Simulation summary

We ran DFT (PBEsol) on rhombohedral BaAl2ZrO6 in #155 (P = 4 GPa) and found that its lattice constant a is 5.300 Å, its lattice constant c is 12.96 Å, its density is 5.980 g/cm³, its mean distance to the nearest neighbour is 1.978 Å, its shortest distance from Ba to its first shell of neighbours is 2.469 Å and its longest distance from Ba to its first shell of neighbours is 2.831 Å. We ran DFT (r2SCAN) on orthorhombic In2VPO8 in #38 (+1.2% equibiaxial strain in (001)) and found that its lattice constant a is 6.827 Å, its lattice constant b is 5.613 Å, its lattice constant c is 8.157 Å, its density is 4.670 g/cm³, its mean distance to the nearest neighbour is 1.701 Å and its shortest distance from In to its first shell of neighbours is 2.087 Å. We ran DFT (PBE) on orthorhombic Sm2FeAl in #57 and found that its lattice constant a is 5.588 Å, its lattice constant b is 11.23 Å and its lattice constant c is 5.788 Å. When FeCo2 in P-6m2 (+1.2% biaxial strain in the (0001) plane) is calculated with DFT (PBEsol), the lattice constant a is 2.472 Å, the lattice constant c is 12.03 Å, the density is 9.062 g/cm³, the mean distance to the nearest neighbour is 2.449 Å, the shortest distance from Co to its first shell of neighbours is 2.434 Å and the longest distance from Co to its first shell of neighbours is 2.487 Å.